First-principles data

When orthorhombic Nb6AlGaC2 in Amm2, No. 38 is calculated with PET-OMat-S (machine-learned potential), the VRH shear modulus G is 89.77 GPa, the aggregate Young's modulus Y (VRH) is 230.4 GPa, the highest zone-center phonon frequency of the computed cell is 624.9 cm⁻¹, the Poisson's ratio ν_H in the Hill approximation is 0.284, the aggregate compressional wave velocity V_P is 6.329 km s⁻¹ and the v_t (polycrystal) is 3.479 km s⁻¹.
We ran r2SCAN meta-GGA on BaLaAsSe in R3m and found that its VRH shear modulus G is 30.70 GPa, its aggregate Young's modulus Y (VRH) is 76.65 GPa, its C11 is 90.43 GPa, its C12 is 27.65 GPa, its C13 is 34.44 GPa and its C33 is 83.09 GPa.